Simulation summary

| compound | symmetry | case | functional | result |
|---|---|---|---|---|
| WS2 | - | sheet, +0.5% biaxial strain in its plane | HSE06@PBE | CBM depth below vacuum 3.66 eV |
| hexagonal S1 Te1 W1 | No. 187 | - | PBE+D3(BJ) | cell volume per atom 20.4 Å^3/atom |
| rhombohedral Be1 Hf1 P2 | No. 160 | P = 1 GPa | PBE | cell volume per atom 19.6 Å^3/atom |
| hexagonal I1 Mg2 Sb1 | No. 187 | P = 0.5 GPa | PBE | total density of states (TDOS) at E<sub>F</sub> 0.118 states/eV per atom |